DFT results

Hf₃TiO₂ (C2/m, no. 12) by DFT (PBEsol) => electronic DOS in a window of about ±0.4 eV centered on the Fermi energy 0.431 states/eV per atom, GH 116.5 GPa, polycrystalline Young's modulus (Hill) 288.5 GPa, Poisson's ratio (Voigt–Reuss–Hill average) 0.238, polycrystalline longitudinal sound velocity 5.315 km/s, polycrystalline transverse sound velocity 3.117 km/s
RbCuMnTe2 (I-4m2), -1.2% uniaxial strain along [001] by DFT (PBEsol) => maximum atom-resolved spin moment 4.074 Bohr magnetons, energy relative to the unstrained structure 0.410 meV atom⁻¹, stress along the uniaxial loading direction (positive for tension) -0.359 GPa
Ti5Mo4Cu (P4/mmm) by MS1 (remark: doubtful: it includes the strain energy of another functional's geometry) => ΔEf -0.1 eV per atom
Pb₂Zr₃O₈ (C2/m, no. 12) by optB86b-vdW => computed direct band gap 3.286 eV
CdMn₃Se₂Te₂ (R3m, no. 160) by hybrid DFT (HSE06) (remark: not the ground state) => maximum atom-resolved spin moment 4.672 Bohr magnetons
YMn3Zn9 (C2/m) by HISS (remark: not the ground state) => electronic DOS in a window of about ±0.4 eV centered on the Fermi energy 0.311 states/eV per atom, DOS spin polarization near EF -4.31 %, maximum atom-resolved spin moment 4.201 Bohr magnetons
CaSb (P6₃/mmc, no. 194), +4.5% biaxial strain in the (0001) plane, other dimensions held by PET-OMat-S (machine-learned potential) => energy relative to the unstrained structure 33.37 meV atom⁻¹, avg. in-plane stress (+ = tension) 3.030 GPa
Hf3NbC2N2 (R-3m) by PET-OMat-S (machine-learned potential) => ΔEf -1.3 eV per atom
Nb₃CoFe₂ (P4/mmm, no. 123) by DFT (PBEsol) => electronic DOS in a window of about ±0.2 eV centered on the Fermi energy 0.976 states/eV per atom, DOS spin polarization near EF 50.26 %, maximum atom-resolved spin moment 1.194 Bohr magnetons
CoPd₃Ge₂ (P3m1, no. 156) by DFT (PBEsol) => ρ 10.36 g/cm^3, average nearest-neighbour interatomic distance 2.496 Å, unit-cell edge length a 4.147 Å, c 11.27 Å, mean distance between the Pd site and its first-shell neighbors 2.777 Å
Y₅ScGa₂O₂ (Amm2, no. 38) by hybrid DFT (HSE06) => electronic DOS in a window of about ±0.2 eV centered on the Fermi energy 0.544 states/eV per atom
TaV3Ir2Co4 (Pmn21) by DFT (PBEsol) (remark: doubtful: the cells may differ in a second way, such as a distortion that only some of them made, so their differences needn't come from the stated change) => ΔE relative to the Amm2 configuration -23.21 meV atom⁻¹
HgAlGaSe₂Te₂ (C2, no. 5) by MACE-MPA-0+D3(BJ) (machine-learned potential) => volume per atom 29 Å^3/atom
zircon-type ScVO4 (I41/amd) by DFT (r2SCAN) => strong-absorption onset (α = 10 μm⁻¹) 3.871 eV, reflectance (589 nm) 16.91 %, 589 nm refractive index 2.397, Im(ñ) at 589 nm 0.000, 193 nm refractive index 2.473, Im(ñ) at 193 nm 1.349
SbAlO₃ (Cm, no. 8) by hybrid DFT (HSE06) => volume per atom 12 Å^3/atom
TaWMo₄CuIr (Pmm2, no. 25), +2% biaxial strain in the (010) plane by HISS => energy relative to the unstrained structure 22.00 meV atom⁻¹, avg. in-plane stress (+ = tension) 11.20 GPa
ZrCo₂Al (Fm3̄m, no. 225), on the lattice of ZrCo2Ga by DFT-LDA => electronic DOS in a window of about ±0.2 eV centered on the Fermi energy 0.959 states/eV per atom, average Fermi velocity 2.392 10⁵ m/s, maximum atom-resolved spin moment 0.000 Bohr magnetons, DOS spin polarization near EF 13.00 %
HfRh₅ (Cmmm, no. 65), -0.5% biaxial strain in the (001) plane by hybrid DFT (HSE06) => electronic DOS in a window of about ±0.2 eV centered on the Fermi energy 0.700 states/eV per atom, energy relative to the unstrained structure 0.908 meV atom⁻¹, avg. in-plane stress (+ = tension) -2.062 GPa
BaSrMnSbO₆ (F4̄3m, no. 216) by DFT-LDA => magnetic moment 0.4 μB/atom
YPdGeSi (Cmcm, no. 63) by DFT (r2SCAN) => ρ 6.589 g/cm^3, average nearest-neighbour interatomic distance 2.610 Å, unit-cell edge length a 4.096 Å, b 17.32 Å, c 4.207 Å, mean Pd-site bond distance (CN = 5) 2.425 Å
Ti₆Nb₃FeRu₂ (Cmmm, no. 65) by PET-OMat-S (machine-learned potential) => ΔEf -0.3 eV per atom
Sn5STe4 (R3m), +1% biaxial strain in the (11-20) plane by DFT (PBEsol) => energy relative to the unstrained structure 1.169 meV atom⁻¹, avg. in-plane stress (+ = tension) 0.656 GPa
Cs₂TeCl₄I₂ (I4/m, no. 87) by vdW-DF3-opt1 (remark: without LO-TO splitting) => highest-frequency Γ mode without LO–TO splitting 256 cm^-1
Mg2Sc3MnS8 (R-3m), at 3 GPa by DFT-LDA (remark: doubtful: the smearing may have much effect on the result) => magnetic moment 0.3 μB/atom